DFT results

Formula	Space group	System	Theory	VBM depth below vacuum [eV]
C$_{10}$H$_8$N$_6$Se$_2$Zn	Cmce, #64	(001)-oriented surface, terminated by Se over 2 H, C$_2$N$_2$ (out of C$_2$N$_3$), C, C$_4$H$_4$, C$_2$N$_3$, 2 H and Zn, from the bulk band edges	HSE06	6.76